First-principles data

rhombohedral AgMnS2 (R3m, #160) | DFT (PBEsol) | net magnetic moment: 0.52 μB per atom
1T-CrS2 | hybrid DFT (HSE06) | largest spin moment on one atom: 2.890 μB
orthorhombic WMn2AlB4 (Pmmm, #47) | BLYP | net magnetic moment: 0.30 μB per atom
BaGd2Se3 (C2/m) | DFT (PBEsol) | net magnetic moment: 0.00 μB per atom
monoclinic C5FeO5 (C2/c, #15), under biaxial strain of +1% in the (001) plane | HSE06+D3 (remark: doubtful) | hole mass (harmonic mean over directions): 7.059 m_e
tetragonal PtPd5As (P4/mmm, #123), under biaxial strain of -1.5% in the (001) plane | DFT (r2SCAN) | calculated band gap: 0.00 eV
Ag8Ge (I4/mmm) | HSE12 | density of states within about 0.2 eV of the Fermi level: 0.193 states/eV per atom
monoclinic TiTa2W5 (Pm, #6) | hybrid DFT (HSE06) | formation energy: -0.03 eV per atom